In dangling bond (back-bonded to two P and one O) near the Al2O3/In-terminated InP(001) interface, 0.5 Å into the InP from interface 1, the upper cation-terminated (001) face of InP against Al2O3, total charge +1, reaction: In-H → bare In + H in a nearby bond by HISS (remark: one path at one site in one model; the bonds that change differ from those named; not checked against measurements) => energy of the transition state relative to the neutral passivated site alone and a hole at the valence edge of InP 0.31 eV, energy of the final state relative to the neutral passivated site alone and a hole at the valence edge of InP -0.45 eV